Calculated properties

We ran RPBE on hexagonal TiB2 (under biaxial strain of -4.5% in the (0001) plane) and found that its ρλ product along [001] is 22.74 10⁻¹⁶ Ω m², its strain energy Es is 79.68 meV atom⁻¹ and its average in-plane stress (σxx + σyy)/2 (tensile > 0) is -34.98 GPa.
We ran DFT (PBEsol) on Al3Pt2 in #164 and found that its ρλ product along [001] is 27.57 10⁻¹⁶ Ω m².
We ran r2SCAN meta-GGA on rutile RhO2 (pressure: 6 GPa) and found that its ρλ product along [001] is 12.15 10⁻¹⁶ Ω m².
We ran r2SCAN meta-GGA on Be in P63/mmc and found that its ρλ product along [001] is 25.10 10⁻¹⁶ Ω m².
When Pd2CuIn in P-6m2 (on the lattice of Ag2CuIn) is calculated with DFT (PBEsol), the ρλ product along [001] is 11.85 10⁻¹⁶ Ω m².
When hcp Zn is calculated with DFT (PBEsol), the ρλ product along [001] is 8.278 10⁻¹⁶ Ω m².
When rutile-type OsO2 is calculated with r2SCAN meta-GGA, the ρλ product along [001] is 19.70 10⁻¹⁶ Ω m².
When L12 TiPd3 in Pm-3m (-1.6% uniaxial strain along [001]) is calculated with DFT (PBEsol), the ρλ product along [001] is 32.02 10⁻¹⁶ Ω m², the strain energy Es is 2.081 meV atom⁻¹ and the applied uniaxial stress (σ > 0 for tension) is -2.962 GPa.
We ran AM05 on hcp Re in #194 ((0001) biaxial strain, ε∥ = +2.4%, ε⊥ = 0) and found that its ρλ product along [001] is 4.647 10⁻¹⁶ Ω m², its strain energy Es is 45.59 meV atom⁻¹ and its average in-plane stress (σxx + σyy)/2 (tensile > 0) is 20.00 GPa.
We ran r2SCAN meta-GGA on Ru2LuSi2 in #139 and found that its ρλ product along [001] is 10.01 10⁻¹⁶ Ω m².
When NbHfCN in #156 is calculated with r2SCAN meta-GGA, the ρλ product along [001] is 19.14 10⁻¹⁶ Ω m².
We ran DFT (PBEsol) on C15 Zn2Hf in #227 (under biaxial strain of -0.8% in the (001) plane) and found that its ρλ product along [001] is 8.517 10⁻¹⁶ Ω m², its strain energy Es is 1.438 meV atom⁻¹ and its average in-plane stress (σxx + σyy)/2 (tensile > 0) is -1.881 GPa.